Calculated properties

Task: estimate the harmonic transition-state theory on RPBE//rev-vdW-DF2 result for the reaction Ru(CH2CHCH2)2(cod)* → Ru(cyclo[CCH2CH2CHCHCH2CH2CH])(CH2CHCH2)2* + H* on Ru(0001) precovered with 7.5 CO per nm² (1.59 nm² cell, cod: 1,5-cyclooctadiene) (remark: the barrier may be too high, as the path starts above the reactants' lowest state; may be too fast, as any rise to the separated fragments isn't counted; the reactant is unbound in this method, so this means little).
Answer: log10 k_fwd (s⁻¹) at 200 °C -10.1, log10 k_fwd (s⁻¹) at 300 °C -6.1 and log10 k_fwd (s⁻¹) at 400 °C -3.3

Q: What does r2SCAN on HSE06 geometries give for the Al_Ga-Ti_Ga associate in monoclinic Ga₂O₃ (charge 0, spin 1/2, on the Ga site with 6 O at a mean 2.00 Å and the Ga site with 6 O at a mean 2.00 Å, about C1 symmetry, nucleus: Ga with 4 O at 1.83 to 1.87 Å, 3.29 Å from the atom with the most spin) (remark: the sign means little, as η is near 1)?
A: The C_Q(⁶⁹Ga) is 15.1 MHz.

Task: estimate the result of a mean-field microkinetic model on r2SCAN+rVV10//rev-vdW-DF2 (worse than guessing on published processes) for plasma-free ALD of Rh metal on Rh(100) by successive pulses of Rh(CH₂CHCH₂)₃, O₂ and H₂ (doses: 10 Pa for 2 s then 100 Pa for 10 s then 100 Pa for 10 s, with 5 s purges) (remark: this model missed its lab check; the precursor already loosens a ligand as it lands; the model has no sink for the precursor's carbon, so any that stays limits growth; saturation is unsure, as dense layers rebuild the surface; self-limited growth).
Answer: net number of Rh atoms deposited per unit area per cycle at 100 °C 1.3 atoms/nm², net number of Rh atoms deposited per unit area per cycle at 200 °C 1.5 atoms/nm², net number of Rh atoms deposited per unit area per cycle at 300 °C 1.5 atoms/nm² and net number of Rh atoms deposited per unit area per cycle at 400 °C 1.4 atoms/nm²

Q: What does r2SCAN with a full core hole give for an O atom (neighbours Ga at 1.82 Å (which has 4 O), Ga at 1.88 Å (4 O), Ga at 2.04 Å (4 O); 2.3 Å from the defect) at an O vacancy (charge 0; the missing O was bonded to 3 Ga; nearest metals Ga at 1.5 Å, Ga at 1.6 Å, Ga at 2.2 Å, Ga at 3.5 Å and Ga at 3.9 Å) in amorphous indium-gallium oxide (1:5 In:Ga) (1 eV broadening, energy scale calibrated to ZnO's measured peak) (remark: not checked against measurements; a learned potential made the glass)?
A: The O K-edge XAS peak cross-section (1st of 4 peaks) is 1.04 Mb, the σ_peak (O K-edge, 2nd of 4 peaks) is 1.01 Mb, the oxygen K-edge X-ray absorption cross section at peak 3 of 4 is 0.78 Mb and the O K-edge absorption cross section at the 4th of 4 peaks is 0.36 Mb.

Q: What does RPBE//r2SCAN+rVV10 give for the reaction H* + H* → H2(g) (recombinative desorption) at two neighbouring top atoms (In-H and In-H) on hydrogen-covered InN(0001) (H on three top atoms in four, 1.30 nm² cell) (remark: r2SCAN+rVV10 missed its lab check on barriers; its electronic state is in doubt)?
A: The activation energy of the reverse reaction starting from the adsorbed products is 0.65 eV.

Q: What does LAK on r2SCAN geometries give for bulk ZnO (P63mc) in which vanadium occupies 6.25% of the zinc positions (impurity density 2.6×10²¹ cm⁻³) (periodic array of neutral dopants, at the undoped r2SCAN lattice, no spin-orbit coupling) (remark: not checked against measurements)?
A: The ⟨E⟩ − E_VBM of the lowest minority-spin V d conduction-band level is 4.33 eV, the E_d,min − E_V for the lowest minority-spin V d level in the conduction band is 4.07 eV, the top of the lowest V d level in the minority-spin channel of the conduction band above the valence band maximum is 4.47 eV, the electron filling of the lowest spin-minority V d-derived level in the conduction band is 0.0 % and the vanadium share of the lowest minority-spin V d band in the conduction band is 56 %.

Q: What does r2SCAN give for an O atom (bonded to 4 Zn; 2.83 Å from the defect) at an O vacancy holding two H (charge 0; as two H on metals; the missing O was bonded to 3 In and 1 Zn; nearest metals In at 1.7 Å, Zn at 2.3 Å, In at 2.4 Å, In at 2.7 Å and In at 3.6 Å) in amorphous indium-zinc oxide (1:3 In:Zn) (remark: such values missed their lab check; a learned potential made the glass)?
A: The ¹⁷O NMR quadrupolar coupling parameter C_Q is 2.77 MHz and the asymmetry parameter η of the electric field gradient tensor is 0.47.

Q: What does HSE06 give for the Mg_Ga-Mn_Ga associate in GaN (charge +1, spin 1, about Cs symmetry, nucleus: Mn with 4 N at 1.76 to 1.82 Å, part of the defect and with the most spin)?
A: The integrated spin magnetization in the atom's Voronoi volume is 2.207 electrons, the net s-electron spin within the atom's projector augmented-wave sphere is 0.016 electrons, the site-projected net spin of p character (PAW sphere) is -0.008 electrons and the atomic d spin population ρ_d (PAW sphere) is 2.171 electrons.

Q: What does r2SCAN give for an O atom (bonded to 4 Zn; 3.60 Å from the defect) at interstitial H (charge +1; as a hydroxyl; nearest metals Zn at 2.3 Å, Zn at 2.4 Å, Zn at 2.5 Å, Zn at 2.5 Å and Zn at 2.8 Å) in amorphous indium-zinc oxide (1:5 In:Zn) (remark: such values missed their lab check; a learned potential made the glass)?
A: The ¹⁷O NMR quadrupolar coupling parameter C_Q is -1.38 MHz and the asymmetry parameter η of the electric field gradient tensor is 0.38.

Q: What does DD-PBE0 on HSE06 geometries give for the Ga_Si-Oᵢ associate in 4H-SiC (4H polytype, charge 0, spin 1/2, on the quasi-cubic site of Si, about Cs symmetry, nucleus: Si with 4 C at 1.86 to 1.89 Å, 4.46 Å from the atom with the most spin, mean of 2 alike) (remark: the isotropic part lacks core polarization)?
A: The isotropic hyperfine constant a(²⁹Si) is -12.5 MHz and the anisotropic ²⁹Si hyperfine constant b (A∥ = a + 2b) is -1.51 MHz.

Q: What does harmonic transition-state theory on optB88-vdW//rev-vdW-DF2 give for the reaction Al(EtCp)Cl* → Al(EtCp)* + Cl* on Al-terminated Ni2Al3(10-11) (remark: the same calculation in rev-vdW-DF2 missed its lab check on barriers)?
A: The log10 k_fwd (s⁻¹) at 200 °C is 10.9, the log10 k_fwd (s⁻¹) at 300 °C is 11.5, the log10 k_fwd (s⁻¹) at 400 °C is 11.9 and the log10 of the reverse rate constant in s⁻¹ at 300 °C, per site at unit coverages is 8.9.

Q: What does HSE06 on r2SCAN geometries give for a Zn atom (with a share of the trapped electrons; neighbours O at 2.00, 2.18 and 2.30 Å; nearest metal Zn at 2.44 Å; 2.8 Å from the defect) at an O vacancy holding one H (charge -1; as H on metal; the missing O was bonded to 1 Ga and 3 Zn; nearest metals Ga at 1.8 Å, Zn at 2.1 Å, Zn at 2.2 Å, Zn at 2.8 Å and Zn at 3.2 Å) in amorphous gallium-zinc oxide (1:2 Ga:Zn) (remark: such values missed their lab check; a learned potential made the glass; metals trap two of the electrons, and in HSE06 such forms are almost never as stable as charge +1)?
A: The ⁶⁷Zn quadrupole coupling C_Q (eQV_zz/h) is -29.7 MHz and the asymmetry parameter η of the electric field gradient tensor is 0.58.